Calculated properties

cubic K<sub>4</sub>GeSe<sub>4</sub> (space group #218), F substitutional on Se, site multiplicity 24, Wyckoff letter i, coordinates 0.1, 0.35, 0.61; r²SCAN+rVV10 with HSE06 band edges (remark: further charges may be stable); zero phonon line (hole capture at charge -1) 1.80 eV; relaxation energy (hole capture at charge -1) 0.75 eV; mean phonon energy (hole capture at charge -1) 22 meV; lower bound on the Huang Rhys factor (hole capture at charge -1) 34.0; classical barrier to nonradiative capture (hole capture at charge -1) 0.37 eV; emission peak if radiative (hole capture at charge -1) 1.05 eV
tetragonal ferrous tantalate (FeTa<sub>2</sub>O<sub>6</sub>) (space group #136), (001) surface, outermost layer a half layer of FeO<sub>2</sub>, subsurface Ta, from the bulk band edges; r²SCAN+U; electron affinity 3.60 eV